Within r2SCAN+rVV10, the face-centered cubic Ac(111)/orthorhombic BeSiN2(010) interface is found to have a shortest distance across of 2.44 Å and an interface dipole of -1.28 eV.
Within r2SCAN+rVV10 with HSE06 band edges, the hexagonal CuAlO2(10-10)/cubic AlAs(100) heterojunction is found to have a valence offset (film less substrate) of -1.40 eV and a conduction offset (film less substrate) of 0.126 eV.
hexagonal Dy3Pd2Hg3 in P-62m was studied in r2SCAN, where its volume equals 22.5 Å³ per atom.
the tetragonal Hf2Ge(112)/face-centered cubic Au(111) interface was studied in r2SCAN+rVV10, where its work of separation equals 3.40 J/m², its shortest distance across equals 2.55 Å and its contact potential equals -2.06 eV.
BN on GeI2 was studied in HSE06 with r2SCAN's spin-orbit shift, where its calculated lower sheet's gap equals 2.66 eV and its calculated upper sheet's gap equals 5.65 eV.
Within r2SCAN+rVV10 with HSE06 band edges, I41/amd ScPO4(100) on Pnma Ca3AsN(110) is found to have a valence offset (film less substrate) of -5.47 eV and a conduction offset (film less substrate) of -0.388 eV.
Within r2SCAN+rVV10 with HSE06 band edges, P-3m1 PtSe2(0001) on Fddd Sc2Se3(001) (remark: this method failed a lab check: a barrier's change between two metals on one substrate) is found to have an electron barrier of 0.845 eV and a hole barrier of 0.404 eV.
Ia-3 Pr2O3(110) on Fd-3m Si(110) was studied in r2SCAN+rVV10 with HSE06 band edges (remark: 4f levels left out), where its valence offset (film less substrate) equals -3.17 eV and its conduction offset (film less substrate) equals 0.762 eV. Experiment gives the interface of Si with Pr2O3 a valence band offset of 1.1 eV (in size, film, XPS) and a conduction band offset of 1.1 eV (Pr2O3's edge is the higher).
Within r2SCAN+rVV10 with HSE06 band edges, the cubic InP(110)/cation-ordered rock-salt Li3NbO4(110) heterojunction is found to have a valence offset (film less substrate) of 2.64 eV and a conduction offset (film less substrate) of -1.46 eV.
the interface of GaSb with In0.625Al0.1875Ga0.1875As, strained to GaSb (001) was studied in HSE06+SOC, where its electron barrier from the first layer into the second equals -0.638 eV, its hole barrier from the first layer into the second equals 0.550 eV, its calculated first layer's gap equals 0.589 eV and its calculated second layer's gap equals 0.501 eV.
Within r2SCAN+rVV10 with HSE06 band edges, the orthorhombic AuSn4(110)/cubic PbTe(100) interface, lattice match 2 (remark: this method failed a lab check: a barrier's change between two metals on one substrate) is found to have a hole barrier of 0.507 eV.
Within r2SCAN+rVV10, the D0a Cu3Al(001)/hexagonal CdS(10-10) interface (remark: this method failed a lab check: work of separation) is found to have a work of separation of 1.06 J/m².
Within a dielectric-dependent hybrid+SOC, the interface of PbZrO3 with BaSn0.25Hf0.75O3, strained to BaSn0.25Hf0.75O3 (001) (remark: this method failed a lab check: barrier for electrons) is found to have an electron barrier from the first layer into the second of 1.67 eV.
Within r2SCAN+rVV10, Fm-3m Ag(111) on Pnma SrZnO2(001) is found to have a shortest distance across of 2.27 Å and an interface dipole of 0.954 eV.
Y2Cr2C3 in C2/m was studied in r2SCAN, where its volume equals 13.5 Å³ per atom.
the marcasite-type NiSb2(010)/hexagonal Ru(10-11) interface was studied in r2SCAN+rVV10, where its work of separation equals 2.79 J/m², its shortest distance across equals 2.52 Å and its contact potential equals -0.281 eV.